Calculated properties

Task: estimate the HSE06 + SOC result for conduction electrons in romarchite (SnO).
Answer: Seebeck coefficient at 900 K and a carrier concentration of 1e+18 cm⁻³ -143 μV/K, Seebeck coefficient at 900 K and a carrier concentration of 1e+19 cm⁻³ -177 μV/K and Seebeck coefficient at 900 K and a carrier concentration of 1e+20 cm⁻³ -154 μV/K

Q: What does HSE06 + SOC give for conduction electrons in MgCrO4 [Cmcm, no. 63]?
A: The Seebeck coefficient at 600 K and a carrier concentration of 1e+18 cm⁻³ is -763 μV/K, the Seebeck coefficient at 600 K and a carrier concentration of 1e+19 cm⁻³ is -565 μV/K, the Seebeck coefficient at 600 K and a carrier concentration of 1e+20 cm⁻³ is -369 μV/K and the Seebeck coefficient at 600 K and a carrier concentration of 1e+21 cm⁻³ is -188 μV/K.

Q: What does r2SCAN+rVV10 give for orpiment (As2S3) [P21/c] (at 300 K)?
A: The median v_g (heat carriers, highest-κ direction) is 1.9 km/s and the median relaxation time τ of the heat carriers in the direction of maximum thermal conductivity is 11 ps.

Task: estimate the DFT-HSE06 result for C8H8Cl2CoN2S2 [C2/c, no. 15].
Answer: electronic part of the relative permittivity (ε_el) 3.51, index of refraction (n) 1.87, optical birefringence 0.518, R (below E_g) 0.092 and electronic polarizability volume 30.7 Å³ per formula unit

Q: What does DFT-r2SCAN give for Cs2Mo3O10 [C2/c, no. 15]?
A: The Cs RMS displacement per axis at 298 K is 0.174 Å, the Mo RMS displacement per axis at 298 K is 0.141 Å and the O RMS displacement per axis at 298 K is 0.187 Å.

Task: estimate the DFT-r2SCAN result for MgHgSi2P4 [I-4, no. 82].
Answer: electronic part of the relative permittivity (ε_el) 9.74, ionic dielectric constant ε_ion 2.96, index of refraction (n) 3.12, optical birefringence 0.076, R (below E_g) 0.265 and electronic polarizability volume 29.8 Å³ per formula unit

Task: estimate the r2SCAN+rVV10 result for K3BAs2 [C2/c, no. 15] (at 300 K).
Answer: lattice thermal conductivity along the a axis within a single 100 nm grain 0.70 W/mK, phonon thermal conductivity in the b direction inside one 100 nm grain 0.54 W/mK and lattice thermal conductivity along the c axis within a single 100 nm grain 0.76 W/mK

Q: What does DFT-r2SCAN give for B2CS [I-42d, no. 122] (at 300 K)?
A: The lattice thermal conductivity κ_L is 140 W/mK, the κ_L (isotopically pure) is 160 W/mK, the κ_ph with boundary scattering for 100 nm grains is 52 W/mK, the phonon thermal diffusivity is 58 mm²/s, the constant-volume heat capacity is 2.36 MJ/(m³ K) and the heat-capacity-weighted relative anharmonic linewidth (% of phonon frequency) is 0.15.

Q: What does PBEsol + SOC give for HfSb [P2_13, no. 198]?
A: The Drude plasma frequency is 3.9 eV, the r.m.s. band velocity at the Fermi level is 0.55 ×10⁶ m/s, the logarithmic average phonon frequency ω_log is 13 meV, the root-mean-square phonon energy ħω_2 weighted by electron–phonon coupling is 15 meV, the λ⟨ω²⟩ is 58 meV² and the median phonon energy weighted by α²F(ω)/ω is 14 meV.

Task: estimate the r2SCAN+U result for V2SiO4 [Pnma] (at 600 K).
Answer: frequency ω at which the normalized cumulative κ_L of 100 nm grains reaches 50% 106 cm-1 and frequency ω at which the normalized cumulative κ_L of 100 nm grains reaches 90% 258 cm-1

Task: estimate the DFT-r2SCAN result for Mg2Ir5ZnB2 [P4/mbm, no. 127] (remark: without LO-TO splitting).
Answer: highest Γ-point phonon frequency 581 cm-1

Q: What does DFT-r2SCAN give for RbLaSi(CN2)4 [I-4, no. 82]?
A: The Raman shift of the strongest line is 2192 cm-1, the percent of the area under the Raman spectrum due to the strongest band is 18, the scattering efficiency of the most intense Raman band is 160 ×10⁻⁹ per cm per sr, the combined scattering efficiency of all Raman-active modes is 900 ×10⁻⁹ per cm per sr and the isotropic average of the electronic dielectric tensor is 3.07.